Simulation summary

Mo substituting for vanadium in WV6Si (space group Pm-3) (1 in 24) was studied in PBEsol, where its ΔE_sub equals 0.0 eV.
A neutral Ca vacancy in CaTcF6 (space group Fm-3m) (32-atom cell) was studied in r2SCAN (remark: doubtful: the average over energy may be far from the value at the Fermi level itself, and can even change the other way), where its N(E) within ~0.4 eV of E_F equals 1.020 states/eV per atom.
Within PBEsol, RhCo6Ni (space group P4/mmm) is found to have an atomic volume of 11 Å3/atom.
Within HSE06, SnNiRhLaAs (space group P4/nmm) (remark: doubtful: it includes the strain energy of another functional's geometry) is found to have a ΔE_f of -1.0 eV/atom.
Within HISS+SOC, a (010)-oriented AgF2 surface (space group Pbcn) (5.3 Å film) (remark: doubtful: it includes the strain energy of another functional's geometry) is found to have a surface energy σ of 0.7 J/m^2.
Within PBEsol, a neutral Ga vacancy (site 1 of 4) in CuGa5Te8 (space group C2) (42-atom cell) is found to have a theoretical maximum gap around the Fermi energy of 0.233 eV and a theoretical E_gap (HOMO-LUMO) of 0.000 eV.
An isolated sheet of ZnSn2O3 (space group Pmn2_1) (2 layers) was studied in HSE06+D3(BJ), where its theoretical minimum direct band gap equals 2.711 eV and its directionally averaged hole effective mass (harmonic mean) equals 1.485 mₑ.
Within PBEsol, a (110)-oriented Ga2Ag7Au2 surface (space group C2/m) (4.6 Å film) is found to have a vacuum work function of 4.5 eV.
Within HSE06, Co substituting for Pd in δ-Al3Pd2 (1 in 18) (remark: doubtful: it includes the strain energy of another functional's geometry) is found to have a ΔE_sub of 1.6 eV.
Neutral antisite Ga on the Hf sublattice in Ga5HfSc2 (space group I4mm) (64-atom cell, from the pure elements) was studied in r²SCAN+SOC (remark: doubtful: it includes the strain energy of another functional's geometry), where its formation energy E_f equals 1.2 eV.
Within r²SCAN+rVV10, an isolated sheet of HgCa2I4 (space group R-3m) (1 layer) is found to have a VBM depth below vacuum of 6.3 eV.
Cs2KCr3Te6 (space group C2/m) was studied in r2SCAN, where its aggregate compressional wave velocity V_P equals 3.421 km s⁻¹, its v_t (polycrystal) equals 1.977 km s⁻¹ and its Debye temperature Θ_D from the average sound velocity equals 205.7 K.
A neutral B-on-S antisite (site 1 of 3) in Ag2SbBS4 (space group Pmn21) (32-atom cell) was studied in r²SCAN50, where its theoretical E_gap (HOMO-LUMO) equals 2.869 eV, its cell spin magnetic moment equals 1 μ_B and its largest local spin magnetic moment μ_spin equals 0.198 μ_B.
A (110) film of Au2AgZn (about 10 Å thick) was studied in HSE06 (remark: doubtful), where its vacuum work function equals 4.5 eV.
Within PBEsol+D3(BJ), Ca2SiTe2Se2 (space group Cmmm) is found to have a theoretical band-gap energy of 0.0 eV.
Zn3Be2SSe4 (space group I-4m2) was studied in HSE06, where its ΔE_f equals -0.9 eV/atom.
a (110)-oriented Ir2ZrCa surface (space group P4/mmm) (9.1 Å film) was studied in r2SCAN (remark: doubtful), where its N(E) within ~0.2 eV of E_F equals 0.773 states/eV per atom.
Within r²SCAN+SOC, Ag substituting for Rh in Al5Rh (space group I4/mcm) (25% Ag) is found to have a N(E) within ~0.4 eV of E_F of 0.274 states/eV per atom.
a (001)-oriented Al6NbTi5 surface (space group Immm) (11.9 Å film) was studied in PBEsol, where its surface energy σ equals 1.8 J/m^2.
Al2NiO4 spinel was studied in r²SCAN+rVV10, where its largest local spin magnetic moment μ_spin equals 1.625 μ_B.
Within r2SCAN, a (11-20) surface slab of Pd2YSb (about 11 Å thick (on the ordered crystal's own axes), with Au for the outermost Pd) is found to have a vacuum work function of 4.5 eV.
CoCr2C (space group Pnma) was studied in mBEEF, where its N(E) within ~0.4 eV of E_F equals 0.900 states/eV per atom.
Within r2SCAN, ScGe (space group Cmcm) is found to have a N(E) within ~0.4 eV of E_F of 0.472 states/eV per atom.
KNa3Ag2SbBi (space group Pm) was studied in r2SCAN, where its ΔE_f equals -0.4 eV/atom.